First-principles data

As measured, LuVO4 (I41/amd) has a thermal conductivity of 9.77 W/(m K) (zircon type, along c) and a thermal conductivity of 8 W/(m K) (single crystal, along c, undoped, approximate literature average). At the PET-MAD-S 1.6+D3(BJ) (machine-learned potential) level, zircon lutetium orthovanadate shows a mean lattice thermal conductivity at 300 K of 6.744 W/(m K), a lattice thermal conductivity across the c axis at 300 K of 6.011 W/(m K), a lattice thermal conductivity along the c axis at 300 K of 8.210 W/(m K) and a mean lattice thermal conductivity at 300 K with a single isotope of each element of 6.750 W/(m K).

At the r2SCAN level, ordered Sn₀.₅Ge₀.₂₅Si₀.₂₅ (Pmm2) (+1.5% isotropic strain within the (001) plane) shows a density of states within about 0.2 eV of the Fermi level of 0.039 states/eV per atom, an energy relative to the unstrained cell of 3.805 meV/atom and a mean in-plane stress, positive in tension of 1.422 GPa.

According to PBEsol, CuAl₅ (I4/mcm) has a phonon-limited resistivity at 300 K of 10.4 μΩ cm.

At the WC level, NaGeO₆I (P312) shows a volume of 13.3 Å³/atom.

According to r2SCAN, D019 MoCo₃ has a density of states within about 0.4 eV of the Fermi level of 0.712 states/eV per atom, a spin polarisation near the Fermi level of 1.70 % and a largest spin moment on one atom of 0.817 μB.

At the r2SCAN level, MgCdV₂O₇ (C2) shows a mean distance from Cd to its 6 nearest neighbours of 2.363 Å and a mean distance from Mg to its 6 nearest neighbours of 2.100 Å.

According to GFN1-xTB (tight binding), Ge₂Si (I4₁/amd) ((110) in-plane biaxial strain of +2%, no out-of-plane cell relaxation) has an energy relative to the unstrained cell of 9.013 meV/atom and a mean in-plane stress, positive in tension of 2.891 GPa.

At the HISS+SOC level, Cu6MgAl (Fm-3m) (remark: without LO-TO splitting) shows a top optical phonon of 311 cm-1.

According to PET-OMat-S (machine-learned potential), CdHg4S5 (Imm2) has a lowest optical phonon at the zone centre (negative if imaginary) of 25.21 cm⁻¹, a mean lattice thermal conductivity at 300 K of 0.987 W/(m K) and a mean lattice thermal conductivity at 300 K with a single isotope of each element of 0.991 W/(m K).

At the WC level, NiRhF₆ (R3̄) (using the ZnRhF₆ cell parameters) shows a calculated band gap of 0.00 eV.

According to r2SCAN, AgHg₂ScSe₄ (I4̄2m) (using the AgHg₂AlSe₄ cell parameters) has a mean distance to the nearest neighbour of 2.571 Å and a mean distance from the Sc site to its 4 nearest neighbours of 2.542 Å.

At the r2SCAN+SOC level, V2IrCu (P4/mmm) shows a density of states within about 0.2 eV of the Fermi level of 1.231 states/eV per atom and a mean Fermi velocity of 3.122 10⁵ m/s.